Calculated properties

Crystal & Space group & System & Method & Remark & Lattice thermal conductivity κ$_{L}$ [W/mK] & Lattice thermal conductivity κ$_{pure}$ of isotopically pure material [W/mK] & Lattice thermal conductivity at a crystallite size of 100 nm [W/mK] & Lattice thermal diffusivity α$_{L}$ [mm²/s] & Isochoric volumetric heat capacity [MJ/(m³ K)] & Anharmonic phonon line width in % of frequency (heat-capacity-weighted average) \\
\hline
Ta$_{5}$B$_{6}$ & Cmmm, orthorhombic & at a temperature of 600 K & DFT-r2SCAN & metallic, and in good metals electrons carry most of the heat; the lattice part leaves out scattering by electrons, so may be too high & 25 & 25 & 15 & 7.0 & 3.54 & 1.1 \\